{"formula": "Nb₂HfN₃", "sg": "P-6m2, hexagonal", "xc": "HSE", "density of states N(E) averaged over approximately EF ± 0.4 eV [states/eV per atom]": 0.216}
{"formula": "L12 Al₃Ti", "case": "Pt(Ti) center, 1 of 8 replaced", "xc": "HSE", "density of states N(E) averaged over approximately EF ± 0.4 eV [states/eV per atom]": 0.365}
{"formula": "SnNi₂", "sg": "P6₃/mmc, hexagonal", "case": "Al(Ni) center (11-fold site), 1 of 24 replaced", "xc": "GGA-PBEsol", "density of states N(E) averaged over approximately EF ± 0.4 eV [states/eV per atom]": 0.559}
{"formula": "Al₃Ru₆TaTi₂", "sg": "P-3m1, trigonal", "case": "Ti(Al)[0] center (site 1 of 2), cell size N_atoms = 36", "xc": "r²SCAN", "density of states N(E) averaged over approximately EF ± 0.4 eV [states/eV per atom]": 0.580}
{"formula": "Ti₃C₂Si MAX phase", "case": "Ga(Si) center, 1 of 8 replaced", "xc": "HSE", "density of states N(E) averaged over approximately EF ± 0.4 eV [states/eV per atom]": 0.246}
{"formula": "YTaGe", "sg": "I4/mmm", "case": "Nb substituting for Ta, 1 in 10", "xc": "GGA-PBEsol", "density of states N(E) averaged over approximately EF ± 0.4 eV [states/eV per atom]": 0.871}
{"formula": "Mo₁₄WNb", "sg": "P4/mmm, tetragonal", "case": "Nb(Mo)[0] center (site 2 of 5), cell size N_atoms = 32", "xc": "r2SCAN+SOC", "density of states N(E) averaged over approximately EF ± 0.4 eV [states/eV per atom]": 0.515}
{"formula": "Al₇Zn₂", "sg": "P-31m, trigonal", "case": "Ni(Zn) center, 1 of 6 replaced", "xc": "r²SCAN", "remark": "doubtful", "density of states N(E) averaged over approximately EF ± 0.4 eV [states/eV per atom]": 0.336}